Simulation summary

According to r²SCAN, Nb6Mn6BeSi3As2 [P3, #143] has a mass density of 7.22 g cm⁻³, an E_coh per atom of 5.05 eV/atom and a density of states at the Fermi energy of 0.354 per eV per atom.

According to r2SCAN+rVV10, Ba5TeS4 [R-3m, #166] has a mass density of 4.52 g cm⁻³, an energy relative to competing phases of 19 meV per atom and an E_coh per atom of 4.94 eV/atom.

At the r2SCAN+U level, MnZrF8 (manganese zirconium fluoride) [C2, #5] shows a mass density of 3.75 g cm⁻³ and an energy relative to competing phases of 67 meV per atom.

According to r2SCAN+U, CuCd3O4 (copper cadmium oxide) [Pmma, #51] has a mass density of 7.80 g cm⁻³ and an energy relative to competing phases of 34 meV per atom.